First-principles data

Crystal, Space group, Case, Functional, Remark, Isotropic ¹¹B hyperfine coupling a [MHz], Axial ¹¹B hyperfine coupling b (A∥ = a + 2b) [MHz], Quadrupole coupling eQVzz/h of ¹¹B [MHz], Net spin on the atom (in its Voronoi cell) [electrons]
BN, F-43m, "O incorporated on the N sublattice (ON), charge 0, spin 1/2, about Td symmetry, nucleus: B with 4 N at 1.56 to 1.57 Å, 2.56 Å from the atom with the most spin, mean of 12 alike", PBEsol on HSE06 geometries, this charge is never the stable one; may not be the lowest state of this charge; not fully relaxed; the cell is far too small for this state, 0.23, 0.55, 0.16, 0.010